DFT results

Calculations on a Si atom (in C4H11NSi; bonded to H and N, and to O and Ru of the surface) of reacted SiH3(NEt2) (split into C4H11NSi (on O and Ru) and 2 × H (on Ru)) on Ru(0001) with a quarter monolayer of atomic oxygen adsorbed at hcp hollows in a (2×2) arrangement (coverage 0.99 × 10¹⁴ cm⁻²) with r2SCAN+rVV10 (remark: other products may be lower) yield a Si–H bond length of 1.49 Å, a Si–N bond length of 1.83 Å, a d(Si–O_surf) of 1.63 Å, a d(Si–Ru_surf) of 2.41 Å and a height relative to the topmost heavy atom of the surface before adsorption of 1.0 Å.